Simulation summary

4H-silicon carbide [No. 186], nearest-neighbor V_{Si}–H_{i} pair, 4H polytype, charge -2, spin 1/2, on the quasi-cubic site of Si, about C1 symmetry, nucleus: C with 3 Si at 1.83 to 1.84 Å, with the most spin
functional: r²SCAN on HSE06 geometries
remark: in a test radical the isotropic part was over 25% off the all-electron value
isotropic ¹³C hyperfine coupling a: 152 MHz
axial ¹³C hyperfine coupling b (A∥ = a + 2b): 59.7 MHz